Simulation summary

Within BEEF-vdW, lutetium tantalum niobium selenide (Lu<sub>2</sub>TaNbSe<sub>8</sub>) (space group No. 5) is found to have an E<sub>f</sub> of -1.0 eV/atom.